Simulation summary

- V_O + 2H defect close to the Si4O5N2/Si(001) interface, 4.7 angstroms inside the Si4O5N2 (amorphous) from interface 1: TASK (remark: one site in one model; one charge is only metastable; the passivant doesn't stay bonded at the defect; the defect moves or rebonds away from this site; its rebonding leaves an atom further out short of a bond; its depth differs with its charge; the same calculation in HSE06 missed its lab check) (+4/0) charge transition level above the Si VBM -1.77 eV
- H-decorated O vacancy near the SiO2/Si(001) interface in model 3, depth in Si = 0.3 Å, relative to interface 1: HSE (remark: one site in one model; a metastable level; this method missed its lab check) (+1/0) charge transition level above the Si VBM 0.82 eV, (0/-1) charge transition level above the Si VBM 0.72 eV
- an O vacancy with added H near the interface of HfO2 on Si(001), 6.5 Å into the amorphous HfO2 from interface 1, the upper (001) face of Si against HfO2: r²SCAN (remark: one site in one model; a metastable level in HSE06; the passivant doesn't stay bonded at the defect; an unsure charge correction; its depth differs with its charge; the same calculation in HSE06 missed its lab check) (+3/+2) charge transition level above the Si VBM 0.51 eV
- an N vacancy near the interface of Si3N4 on Si(111), 1.2 Å into the amorphous Si3N4 from interface 1, at a site bonded to 3 Si: HISS (remark: one site in one model; a metastable level in HSE06; the same calculation in HSE06 missed its lab check) (0/-1) charge transition level above the Si VBM 0.26 eV
- O vacancy near the interface of HfO2/SiO2 on Si(001) (model 2), interface 1 (upper Si(001) against SiO2) + 1.0 Å into a-SiO2: TASK (remark: one site in one model; one charge is only metastable; the same calculation in HSE06 missed its lab check) (+2/+1) charge transition level above the Si VBM -0.03 eV, (+2/0) charge transition level above the Si VBM -0.94 eV, (+1/0) charge transition level above the Si VBM -1.85 eV